First-principles data

At the r2SCAN+rVV10 level, Al3AsP2 (space group Imm2) shows a density of 2.85 g/cm³, an energy above competing phases of 3 meV/atom and a cohesive energy of 4.26 eV/atom.
According to r2SCAN0, Hf3AgBa16O24 (space group P-1) has a density of 6.77 g/cm³ and an energy above competing phases of 74 meV/atom.
At the r²SCAN level, V2Ti5B6C3 (space group Cmmm) shows a density of 4.92 g/cm³, an energy above competing phases of 39 meV/atom, a cohesive energy of 6.77 eV/atom and a states at Fermi level of 0.30 per eV per atom.
At the r²SCAN level, Re3Ta3Ti2N12 (space group P-62m) shows a density of 10.02 g/cm³, a cohesive energy of 6.40 eV/atom and a states at Fermi level of 0.204 per eV per atom.
According to r²SCAN, WTa2B2 (space group Pmmn) has a density of 15.49 g/cm³, an energy above competing phases of 26 meV/atom, a cohesive energy of 7.93 eV/atom and a states at Fermi level of 0.23 per eV per atom.
At the r²SCAN level, InBiBa2O6 (space group C2/m) shows a density of 7.61 g/cm³, an energy above competing phases of -34 meV/atom and a cohesive energy of 4.72 eV/atom.
At the revTPSS level, ZrScN2 (space group I4_1/amd) shows a density of 5.84 g/cm³ and a states at Fermi level of 0.24 per eV per atom.
According to r²SCAN, Nb30CsC15O6 (space group Cm) has a density of 6.99 g/cm³, an energy above competing phases of 16 meV/atom, a cohesive energy of 7.24 eV/atom and a states at Fermi level of 0.31 per eV per atom.
According to r²SCAN, Ni2Mn3Si (space group Fd-3m) has a density of 6.77 g/cm³, an energy above competing phases of -43 meV/atom, a cohesive energy of 4.35 eV/atom and a states at Fermi level of 0.53 per eV per atom.
According to PBEsol, NbTiCaNaO6 (space group R3) has a density of 4.31 g/cm³ and an energy above competing phases of 16 meV/atom.
At the r2SCAN+rVV10 level, TiLi3NaTeSe3 (space group P2_12_12_1) shows a density of 3.40 g/cm³, an energy above competing phases of 35 meV/atom and a cohesive energy of 3.66 eV/atom.
According to r²SCAN, Sc4RbS6 (space group P2/m) has a density of 2.89 g/cm³, an energy above competing phases of 29 meV/atom, a cohesive energy of 5.27 eV/atom and a states at Fermi level of 0.29 per eV per atom.
At the r2SCAN+U level, Zr7Ni2O16 (space group I4_1/amd) shows a density of 6.22 g/cm³ and an energy above competing phases of 164 meV/atom.
According to HSE06+D3, Tl2S (space group P6_3/mmc) has a density of 8.36 g/cm³ and an energy above competing phases of 32 meV/atom. Measurements on Tl2S (R-3) find a density of 8460 kg/m³ (298 K).
According to r2SCAN+rVV10, NbPSe (space group Immm) has a density of 6.43 g/cm³, an energy above competing phases of 42 meV/atom, a cohesive energy of 5.19 eV/atom and a states at Fermi level of 0.36 per eV per atom.
At the r2SCAN+rVV10 level, Cs2ZnSnSe4 (space group I-42m) shows a density of 5.05 g/cm³ and a cohesive energy of 3.20 eV/atom.
According to r2SCAN+U, Al2Ni2KGe2SbO12 (space group P-1) has a density of 4.26 g/cm³ and an energy above competing phases of 24 meV/atom.
At the r²SCAN level, Hg2Ag2SiSe3S2 (space group C2) shows a density of 6.32 g/cm³ and a cohesive energy of 2.82 eV/atom.
At the r²SCAN level, Ta3Co6Ga2Al (space group Immm) shows a density of 11.37 g/cm³, an energy above competing phases of -1 meV/atom, a cohesive energy of 5.54 eV/atom and a states at Fermi level of 0.19 per eV per atom.
According to r²SCAN, Zn8TeSe4S3 (space group P3m1) has a density of 4.96 g/cm³, an energy above competing phases of 36 meV/atom and a cohesive energy of 2.89 eV/atom.
According to r²SCAN, Al47Mo7Ti10 (space group Pmmm) has a density of 4.11 g/cm³, an energy above competing phases of 30 meV/atom, a cohesive energy of 4.37 eV/atom and a states at Fermi level of 0.39 per eV per atom.
According to optB86b-vdW, Bi2PbO4 (space group P2_1) has a density of 8.96 g/cm³ and an energy above competing phases of 40 meV/atom.
According to r²SCAN, CrWGe (space group I4/mmm) has a density of 11.21 g/cm³, an energy above competing phases of 138 meV/atom, a cohesive energy of 4.98 eV/atom and a states at Fermi level of 0.28 per eV per atom.
According to r²SCAN, Sr4BaO5 (space group R-3m) has a density of 5.27 g/cm³, an energy above competing phases of 58 meV/atom and a cohesive energy of 5.22 eV/atom.